First-principles data

compound	symmetry	theory	relative contribution of polar optical phonons to electron scattering in the pure crystal at 600 K [%]	AMSET peak σS² along the most favourable axis divided by σS² along the least favourable axis at equal n-type doping and 600 K	peak n-type thermoelectric power factor S²σ at 600 K along the most favorable axis, from AMSET [μW/(cm K²)]	electron conductivity σn at 600 K (10¹⁹ electrons/cm³, AMSET) [S/cm]	AMSET-calculated mobility at 600 K for an electron concentration of 10¹⁹ cm⁻³ [cm²/(V s)]
NaSb3O4Br2	Amm2	AMSET without the carriers' screening of phonons (r2SCAN's bands fitted to HSE06's, with spin-orbit coupling)	96	59.4	4.1	10	6